Simulation summary

## Ag6SiSb (space group Pmm2)
PET-OMAD-S (machine-learned potential) results
lowest zone-centre optic mode frequency (negative when imaginary): 42.57 1/cm

## rhombohedral Al$_{2}$CuAg (space group R3m)
EAM (force field) results
remark: doubtful: it relaxed to a cell whose proportions differ from the given one's by over 8%
lowest zone-centre optic mode frequency (negative when imaginary): 71.39 1/cm

## Ta2O5 (space group Cmmm), +3% uniaxial strain along [100]
PBE results
lowest zone-centre optic mode frequency (negative when imaginary): -72.69 1/cm
⟨ε$_{∞}$⟩: 5.496
static refractive index n(0) averaged over directions: 2.344
expt.: unstrained Ta2O5 (phase not stated): electronic permittivity 4.84 (from refractive index squared), refractive index 2.28 (at 400 nm)

## tetragonal NiW (space group P4/mmm), (001) biaxial strain, ε = -2.4%
PET-OMat-S (machine-learned potential) results
lowest zone-centre optic mode frequency (negative when imaginary): 164.1 1/cm

## SiSn (space group P63mc), +1% uniaxial strain along [1-100]
GFN1-xTB (tight binding) results
lowest zone-centre optic mode frequency (negative when imaginary): 24.62 1/cm

## TaW4N5 (space group P-6m2)
PET-OMat-S (machine-learned potential) results
lowest zone-centre optic mode frequency (negative when imaginary): 47.22 1/cm

## indium(III) nitride
PBE+D3 results
lowest zone-centre optic mode frequency (negative when imaginary): 74.45 1/cm

## SnS2, sheet, +3% biaxial strain in its plane
r2SCAN results
lowest zone-centre optic mode frequency (negative when imaginary): 191.3 1/cm

## rhombohedral AlGa$_{2}$InO$_{6}$ (space group R3)
PBEsol results
lowest zone-centre optic mode frequency (negative when imaginary): 147.8 1/cm

## Ga$_{2}$TeSe, free-standing 2D crystal
PBEsol results
lowest zone-centre optic mode frequency (negative when imaginary): 51.89 1/cm

## 2H-aluminium phosphide
r2SCAN+D4 results
lowest zone-centre optic mode frequency (negative when imaginary): 111.5 1/cm

## tetragonal LiInO (space group P4/mmm), ε$_{biax}$ = +1.5% in the (001) plane, all other strains zero
LDA results
lowest zone-centre optic mode frequency (negative when imaginary): 73.48 1/cm

## InGaSe2, sheet, -0.8% uniaxial strain in its plane, at right angles to a shortest lattice vector
PET-OMat-S (machine-learned potential) results
lowest zone-centre optic mode frequency (negative when imaginary): 40.47 1/cm

## dolomite-type SrB$_{2}$SnO$_{6}$ (space group R-3), (0001) biaxial strain, ε = +2%
PBE results
lowest zone-centre optic mode frequency (negative when imaginary): 113.6 1/cm
⟨ε$_{∞}$⟩: 3.245
static refractive index n(0) averaged over directions: 1.801
Δn (n$_{e}$ − n$_{o}$): -0.179

## SrNi2As2 (space group I4/mmm), +3% biaxial strain in the (001) plane, other dimensions held
RPBE results
lowest zone-centre optic mode frequency (negative when imaginary): 46.77 1/cm

## hexagonal K$_{3}$Cl$_{2}$I (space group P-6m2), under 2 GPa pressure
LDA results
lowest zone-centre optic mode frequency (negative when imaginary): 66.57 1/cm
⟨ε$_{∞}$⟩: 2.898

## monoclinic Sn$_{2}$In$_{3}$CuAg$_{2}$ (space group Pm)
PET-OMAD-S (machine-learned potential) results
lowest zone-centre optic mode frequency (negative when imaginary): 37.56 1/cm

## GaBCO, free-standing 2D crystal
LDA results
lowest zone-centre optic mode frequency (negative when imaginary): 123.1 1/cm

## monoclinic NbTaN$_{2}$ (space group Cm)
PBEsol results
lowest zone-centre optic mode frequency (negative when imaginary): 169.3 1/cm

## monoclinic Ga$_{6}$WHf (space group C2/m)
SevenNet-l3i5 (machine-learned potential) results
lowest zone-centre optic mode frequency (negative when imaginary): 51.25 1/cm

## orthorhombic LiC (space group Immm)
PBE+D3(BJ) results
lowest zone-centre optic mode frequency (negative when imaginary): 296.4 1/cm

## α-Zr (space group P63/mmc), +1.12% shear strain between [0001] and [1-100]
PBE results
lowest zone-centre optic mode frequency (negative when imaginary): 76.45 1/cm

## CdCl2-type nickel(II) chloride, (0001) biaxial strain, ε = -1.5%
LDA results
lowest zone-centre optic mode frequency (negative when imaginary): 186.6 1/cm

## Ge3Sn3N8 (space group R3)
PET-OMAD-S (machine-learned potential) results
lowest zone-centre optic mode frequency (negative when imaginary): 89.88 1/cm

## SnSiO4 (space group Pmma)
rigid-ion Morse (force field) results
lowest zone-centre optic mode frequency (negative when imaginary): -85.72 1/cm

## Ti2Ag (space group I4/mmm), +1.5% uniaxial strain along [110]
EAM (force field) results
lowest zone-centre optic mode frequency (negative when imaginary): 107.4 1/cm

## NiTi (space group P21/m)
PBE results
lowest zone-centre optic mode frequency (negative when imaginary): 150.0 1/cm

## CaF2-type cobalt disilicide
optB88-vdW results
lowest zone-centre optic mode frequency (negative when imaginary): 314.5 1/cm

## hexagonal boron nitride (space group P-6m2), (0001) biaxial strain, ε = +2%
GFN1-xTB (tight binding) results
lowest zone-centre optic mode frequency (negative when imaginary): 13.86 1/cm

## orthorhombic Hf$_{2}$SrSnO$_{6}$ (space group Amm2)
LDA results
lowest zone-centre optic mode frequency (negative when imaginary): -96.49 1/cm

## rhombohedral Mg$_{2}$PBr (space group R3m)
LDA results
lowest zone-centre optic mode frequency (negative when imaginary): 51.67 1/cm

## RbNaH2O2 (space group Pm)
MACE-MPA-0 (machine-learned potential) results
lowest zone-centre optic mode frequency (negative when imaginary): 59.16 1/cm